Compound & Symmetry & System & Method & Remark & Result & expt. \\
\hline
ZnCdSiGeO6 & R3 & - & MACE-MPA-0 (machine-learned potential) & - & energy of formation -1.79 eV/atom & - \\
HfTi2N3 & I4/mmm & neutral Hf vacancy, 30-atom cell & GGA-PBEsol & - & mean outward shift of the defect site's first shell of neighbours 0.076 Å; largest shift of a host atom 0.128 Å & - \\
InBi & P4/nmm & (100) surface, 9.8 Å film & GGA-PBEsol & doubtful & density of states within about 0.2 eV of the Fermi level 0.404 states/eV per atom & - \\
monoclinic ordered In$_{0.4}$Ga$_{0.4}$Al$_{0.2}$As & Cm & - & GGA-PBEsol & - & energy of formation -0.28 eV/atom & - \\
NbAl12 & Im-3 & - & GGA-PBEsol & doubtful & density of states within about 0.4 eV of the Fermi level 0.468 states/eV per atom & - \\
NdMn2Si2 & I4/mmm & Ca substituting for Nd, 1 in 5 & GGA-PBEsol & - & lattice constant a 3.881 Å; lattice constant c 10.41 Å; mean distance from the doped site to its 16 nearest neighbours 3.138 Å; change in volume per atom -0.106 % & - \\
wurtzite LiCl & - & (11-20) surface, 9.8 Å slab & r2SCAN+D4 & doubtful: it includes the strain energy of another functional's geometry & surface energy 0.29 J/m2 & - \\
monoclinic ordered PdCd$_{0.5}$Hg$_{1.5}$Al & Pm & - & r2SCAN meta-GGA & doubtful: it includes the strain energy of another functional's geometry & energy of mixing from PdCd2Al and PdHg2Al in the Pm structure -12.24 meV/atom & - \\
tetragonal ordered Zr$_{0.5}$Ti$_{0.5}$N & P4/mmm & v$_{\mathrm{N}}^{0}$ (next to 4 Ti and 2 Zr), referenced to the elemental phases, 32 atoms per supercell, biaxial ε$_{∥}$ = +1.5% in (001) & SevenNet-0 (machine-learned potential) & - & defect formation energy 2.51 eV & - \\
rhombohedral MnLiS$_{2}$ & R-3m & (11-20) surface, 7.0 Å slab & GGA-PBE & not the ground state & surface energy 0.50 J/m2 & - \\
Hf2NbMo3N6 & P-62m & - & GGA-PBEsol & - & density 10.77 g/cm³; mean distance to the nearest neighbour 2.185 Å; lattice constant a 5.058 Å; lattice constant c 5.720 Å; mean distance from Nb to its 6 nearest neighbours 2.257 Å; mean distance from Hf to its 6 nearest neighbours 2.262 Å & - \\
tetragonal ordered PbTe$_{0.5}$Se$_{0.5}$ & P4/mmm & - & DFT-LDA & - & bulk modulus 54 GPa & - \\
rhombohedral SiC & R-3m & (11-20) surface, 4.6 Å slab & r2SCAN meta-GGA & - & surface energy 2.57 J/m2 & SiC (hexagonal, P63mc): mean surface energy = 3 J/m² \\
monoclinic GeSi$_{2}$O$_{6}$ & C2 & N$_{\mathrm{O}}$ (site 1 of 3), 4.17% N substitution & GGA-PBE & - & net spin moment of the cell 1 μB; largest spin moment on one atom 0.542 μB & - \\
chalcopyrite SnZnAs$_{2}$ & - & (110) surface, 8.3 Å slab & WC & doubtful: it includes the strain energy of another functional's geometry & surface energy 0.64 J/m2 & - \\
tetragonal ZrTi$_{2}$CN$_{2}$ & I4mm & (110) surface, 4.4 Å slab & GGA-PBEsol & - & calculated band gap 0.00 eV & - \\